First-principles data

Compound & Space group & System & Theory & Nearest-neighbour distance dNN of C (neighbour: B), charge +1 [Å] & off-center displacement of C (charge state +1) [Å] & Nearest-neighbour distance dNN of C (neighbour: B), charge 0 [Å] & off-center displacement of C (charge state 0) [Å] \\
\hline
h-BN & P6_3/mmc, hexagonal & carbon substitutional on nitrogen (C_N) & HSE06 & 1.54 & 0.01 & 1.51 & 0.01 \\